DFT results

Crystal; Symmetry; Method; Result
rubidium lithium technetium chloride RbLiTcCl6; No. 163; r²SCAN+rVV10; maximum sphere-projected spin moment 2.06 Bohr magnetons
MnGeOSe; No. 129; r²SCAN+rVV10; maximum sphere-projected spin moment 3.77 Bohr magnetons
Y2MgCrO6; P-1; r²SCAN+U; maximum sphere-projected spin moment 1.66 Bohr magnetons
magnesium scandium bromide MgSc2Br6; No. 12; r²SCAN+rVV10; maximum sphere-projected spin moment 0.59 Bohr magnetons
americium cadmium phosphide AmCd3P3; No. 194; DFT-r2SCAN; "maximum sphere-projected spin moment 6.11 Bohr magnetons; splitting between spin-up and spin-down bands averaged over the top 1 eV of filled states 0.004 eV; avg. spin splitting (CBM to CBM + 1 eV) 0.004 eV; largest transport spin polarization 0.0 %; stabilization energy of the best altermagnetic state over the best competing magnetic state 0.0 meV per magnetic atom"
magnesium tungsten oxide MgW4O12; No. 111; r²SCAN+U; maximum sphere-projected spin moment 0.23 Bohr magnetons
W2Mn3Fe; R-3m; DFT-r2SCAN; maximum sphere-projected spin moment 2.32 Bohr magnetons
intermetallic Y5In; No. 38; DFT-r2SCAN; maximum sphere-projected spin moment 0.31 Bohr magnetons
Ti4V2C3S3; C2/c; DFT-r2SCAN; maximum sphere-projected spin moment 0.34 Bohr magnetons
calcium lead iridium oxide CaPb2IrO6; No. 14; DFT-r2SCAN; "maximum sphere-projected spin moment 0.93 Bohr magnetons; splitting between spin-up and spin-down bands averaged over the top 1 eV of filled states 0.026 eV; avg. spin splitting (CBM to CBM + 1 eV) 0.010 eV; stabilization energy of the best altermagnetic state over the best competing magnetic state 14 meV per magnetic atom"
calcium gallium vanadium oxide CaGa2VO6; No. 15; r²SCAN+U; maximum sphere-projected spin moment 0.74 Bohr magnetons
nickel chromium oxide NiCr2O6; No. 2; r²SCAN+U; maximum sphere-projected spin moment 1.63 Bohr magnetons
Ac2ScMoO6; P21/c; r²SCAN+U; "maximum sphere-projected spin moment 1.71 Bohr magnetons; splitting between spin-up and spin-down bands averaged over the top 1 eV of filled states 0.015 eV; avg. spin splitting (CBM to CBM + 1 eV) 0.026 eV; stabilization energy of the best altermagnetic state over the best competing magnetic state 0.1 meV per magnetic atom"
YMnAu4; P4/mmm; DFT-r2SCAN; maximum sphere-projected spin moment 4.27 Bohr magnetons
rubidium mercury fluoride RbHg2F8; No. 2; DFT-r2SCAN; maximum sphere-projected spin moment 0.16 Bohr magnetons
lanthanum nickel oxide La2Ni2O5; No. 15; r²SCAN+U; "maximum sphere-projected spin moment 1.62 Bohr magnetons; splitting between spin-up and spin-down bands averaged over the top 1 eV of filled states 0.023 eV; avg. spin splitting (CBM to CBM + 1 eV) 0.032 eV; stabilization energy of the best altermagnetic state over the best competing magnetic state 9.9 meV per magnetic atom"
Li2Cr3NbO8; P63mc; r²SCAN+U; "maximum sphere-projected spin moment 2.40 Bohr magnetons; stabilization energy of the best altermagnetic state over the best competing magnetic state -1.9 meV per magnetic atom"
sodium osmium fluoride NaOsF6; No. 225; DFT-r2SCAN; maximum sphere-projected spin moment 1.41 Bohr magnetons
Ca4MnN4; P-1; DFT-r2SCAN; maximum sphere-projected spin moment 2.23 Bohr magnetons
V2InSn2; Cmce; DFT-r2SCAN; "maximum sphere-projected spin moment 1.98 Bohr magnetons; splitting between spin-up and spin-down bands averaged over the top 1 eV of filled states 0.053 eV; avg. spin splitting (CBM to CBM + 1 eV) 0.057 eV; largest transport spin polarization 21 %; stabilization energy of the best altermagnetic state over the best competing magnetic state 14 meV per magnetic atom"
NaMnAm3Ti3O12; P1; r²SCAN+U; maximum sphere-projected spin moment 5.40 Bohr magnetons
K2RuO3(OH)2; No. 19; DFT-r2SCAN; "maximum sphere-projected spin moment 0.80 Bohr magnetons; splitting between spin-up and spin-down bands averaged over the top 1 eV of filled states 0.001 eV; avg. spin splitting (CBM to CBM + 1 eV) 0.00 eV; stabilization energy of the best altermagnetic state over the best competing magnetic state 0.4 meV per magnetic atom"
intermetallic La3Fe7Al2; No. 166; DFT-r2SCAN; maximum sphere-projected spin moment 2.81 Bohr magnetons
vanadium chromium germanide V5CrGe2; No. 115; DFT-r2SCAN; maximum sphere-projected spin moment 1.50 Bohr magnetons
lithium cobalt oxide Li11Co2O8; No. 25; r²SCAN+U; maximum sphere-projected spin moment 2.80 Bohr magnetons
cesium iron sulfide Cs3FeS3; No. 64; r²SCAN+rVV10; "maximum sphere-projected spin moment 3.49 Bohr magnetons; stabilization energy of the best altermagnetic state over the best competing magnetic state -149 meV per magnetic atom"
Mg2TaVO6; R3; r²SCAN+U; maximum sphere-projected spin moment 1.52 Bohr magnetons
intermetallic Nb4Mo3Mn; No. 123; DFT-r2SCAN; maximum sphere-projected spin moment 2.75 Bohr magnetons
Ag2NiScF7; Imm2; r²SCAN+U; "maximum sphere-projected spin moment 1.75 Bohr magnetons; splitting between spin-up and spin-down bands averaged over the top 1 eV of filled states 0.004 eV; avg. spin splitting (CBM to CBM + 1 eV) 0.00 eV; stabilization energy of the best altermagnetic state over the best competing magnetic state 0.0 meV per magnetic atom"
titanium iron rhodium antimonide Ti2FeRhSb2; No. 160; DFT-r2SCAN; maximum sphere-projected spin moment 1.93 Bohr magnetons
cesium protactinium uranium telluride Cs3PaU2Te6; No. 12; r²SCAN+rVV10; maximum sphere-projected spin moment 2.78 Bohr magnetons
palladium zirconium fluoride PdZrF6; No. 225; DFT-r2SCAN; maximum sphere-projected spin moment 1.48 Bohr magnetons